Se5Y6Zn (C2/m, No. 12), neutral zinc on the selenium site (Zn_Se) (site 3 of 3), 36-atom cell, from the pure elements / DFT (PBEsol) / formation energy E_f 3.27 eV
BiIr2SbSe2 (P21, No. 4) / r2SCAN meta-GGA / strong optical absorption onset E_onset at 10 μm⁻¹ 1.616 eV / spectral reflectance at 589 nm 52.22 % / optical constant n at 589 nm 5.349 / absorption index k at 589 nm 2.114 / optical constant n at 193 nm 1.716 / absorption index k at 193 nm 2.457
Ga4Se3Te3 (Cm, No. 8), neutral gallium on the tellurium site (Ga_Te) (site 2 of 3), 30-atom cell / r2SCAN meta-GGA / calculated largest E_g near the Fermi energy 0.829 eV / calculated energy of the lowest unoccupied state relative to the highest occupied state 0.000 eV
InGaAsSb (P4mm), (110) surface, 10.8 Å film / r2SCAN+SOC / work function Φ 4.32 eV
Ba2NiP (R3m), neutral Ni-on-P antisite, 28-atom cell, from the pure elements / MACE-MPA-0 (machine-learned potential) / formation energy E_f 2.58 eV
AgCu4PdSn2 (Pm, No. 6), neutral palladium on the silver site (Pd_Ag), 32-atom cell / HSE06 hybrid DFT / density of states within about 0.4 eV of the Fermi energy 0.258 states/eV per atom
AlSb4SnZr10 (C2, No. 5), neutral zirconium on the antimony site (Zr_Sb), 32-atom cell / r2SCAN meta-GGA / density of states within about 0.4 eV of the Fermi energy 0.731 states/eV per atom
Sc3HfPt12 (P4/mmm), neutral Pt-on-Sc antisite (site 2 of 2), 32-atom cell / rMS-RPBEl / density of states within about 0.4 eV of the Fermi energy 0.690 states/eV per atom
As2CsKZn2 (P-3m1, No. 164) / HSE12 / calculated direct band gap 1.318 eV / directional harmonic mean hole mass ⟨1/m_h*⟩⁻¹ 0.170 m_e
Ga2Mg3O8Sn (Cm, No. 8), copper-on-magnesium substitution (Cu_Mg) (site 1 of 3), 1 in 6 / r2SCAN meta-GGA / substitutional energy 5.07 eV
(100)-oriented Al2MoTi surface (Imm2, No. 44), 12.2 Å film / r2SCAN meta-GGA / avg. NN distance r_NN 2.655 angstrom / slab thickness between the outermost nuclei 10.62 angstrom / shortest interatomic contact 2.449 angstrom
Cl6In2NaSc (R3, No. 146), mercury-on-indium substitution (Hg_In) (site 2 of 2), 1 in 8 / r2SCAN meta-GGA / total spin moment m_s of the cell 1 μB / largest atomic spin magnetic moment 0.471 μB